We ran HSE06 hybrid DFT on a substitutional vanadium impurity at the silicon site adjacent to antisite silicon on the carbon sublattice in 4H-SiC (4H polytype, charge 0, spin 1/2, on the quasi-cubic site of C and the quasi-cubic site of Si, about C1 symmetry, nucleus: Si with 4 C at 1.86 to 1.94 Å, 2.68 Å from the atom with the most spin) (remark: the isotropic part lacks core polarization) and found that its eigenvalue of A(²⁹Si) closest to zero is -23.4 MHz, its middle principal silicon-29 HFC value by magnitude is -24.2 MHz and its silicon-29 hyperfine interaction along the principal axis of strongest coupling is -26.5 MHz.

We ran HSE06 hybrid DFT on a substitutional sulfur impurity adjacent to a substitutional gold impurity (SSi–AuSi) in c-Si (charge +1, spin 1, about C3v symmetry, nucleus: Si with 4 Si at 2.35 to 2.36 Å, 5.93 Å from the atom with the most spin, mean of 6 alike) (remark: the ground state is unsure; the isotropic part lacks core polarization) and found that its eigenvalue of A(²⁹Si) closest to zero is -8.59 MHz, its middle principal silicon-29 HFC value by magnitude is -8.91 MHz and its silicon-29 hyperfine interaction along the principal axis of strongest coupling is -15.8 MHz.

We ran HSE06 hybrid DFT on Al on Si's site next to interstitial Li in α-quartz SiO2 (space group P3221) (charge +1, spin 1/2, about C1 symmetry, nucleus: Si with 4 O at 1.59 to 1.69 Å, 1.69 Å from the atom with the most spin) (remark: HSE06, which gave the structure, may spread the hole too far; the isotropic part lacks core polarization) and found that its eigenvalue of A(²⁹Si) closest to zero is 28.1 MHz, its middle principal silicon-29 HFC value by magnitude is 29.1 MHz and its silicon-29 hyperfine interaction along the principal axis of strongest coupling is 30.4 MHz.